crystal  space group  functional  result
tetragonal Zr2SiSb3  P-4m2, tetragonal  DFT-r2SCAN  imaginary part of the interband dielectric function at 0.5 eV 27; imaginary part of the interband dielectric function at 0.75 eV 18; imaginary part of the interband dielectric function at 1 eV 18; imaginary part of the interband dielectric function at 1.25 eV 15; imaginary part of the interband dielectric function at 1.5 eV 15; imaginary part of the interband dielectric function at 2 eV 27
monoclinic YCu11Al intermetallic  C2/m, monoclinic  DFT-r2SCAN  imaginary part of the interband dielectric function at 0.5 eV 131; imaginary part of the interband dielectric function at 0.75 eV 78; imaginary part of the interband dielectric function at 1 eV 47; imaginary part of the interband dielectric function at 1.25 eV 33; imaginary part of the interband dielectric function at 1.5 eV 21; imaginary part of the interband dielectric function at 2 eV 12
half-Heusler TiFeSb  -  DFT-r2SCAN  imaginary part of the interband dielectric function at 3 eV 18; imaginary part of the interband dielectric function at 5 eV 8.0
hexagonal HfZr8 intermetallic  P6/mmm, hexagonal  DFT-r2SCAN  imaginary part of the interband dielectric function at 3 eV 19; imaginary part of the interband dielectric function at 5 eV 7.7
orthorhombic Sc3IrZn intermetallic  Cmcm, orthorhombic  DFT-r2SCAN  imaginary part of the interband dielectric function at 0.5 eV 76; imaginary part of the interband dielectric function at 0.75 eV 56; imaginary part of the interband dielectric function at 1 eV 38; imaginary part of the interband dielectric function at 1.25 eV 30; imaginary part of the interband dielectric function at 1.5 eV 21; imaginary part of the interband dielectric function at 2 eV 12
tetragonal Hf2ZrIn intermetallic  I4/mmm, tetragonal  DFT-r2SCAN  imaginary part of the interband dielectric function at 0.5 eV 66; imaginary part of the interband dielectric function at 0.75 eV 50; imaginary part of the interband dielectric function at 1 eV 38; imaginary part of the interband dielectric function at 1.25 eV 28; imaginary part of the interband dielectric function at 1.5 eV 28; imaginary part of the interband dielectric function at 2 eV 22
LaCo2C2  I4/mmm  DFT-r2SCAN  imaginary part of the interband dielectric function at 3 eV 11; imaginary part of the interband dielectric function at 5 eV 9.8
Hf2Cr3Si  P63/mmc  DFT-r2SCAN  imaginary part of the interband dielectric function at 0.5 eV 58; imaginary part of the interband dielectric function at 0.75 eV 53; imaginary part of the interband dielectric function at 1 eV 50; imaginary part of the interband dielectric function at 1.25 eV 40; imaginary part of the interband dielectric function at 1.5 eV 35; imaginary part of the interband dielectric function at 2 eV 28